DFT results

Task: estimate the r²SCAN result for Zr3PdPt2Zn3 (P-62m).
Answer: compression modulus 152 GPa

Q: What does r²SCAN give for Mg₈RhPd₂ (No. 71)?
A: The compression modulus is 70 GPa.

Task: estimate the r²SCAN result for mu-Nb₆Co₇ (No. 166).
Answer: compression modulus 200 GPa

Q: What does r²SCAN give for La2Pd3Ga4Al (P-4m2)?
A: The compression modulus is 101 GPa.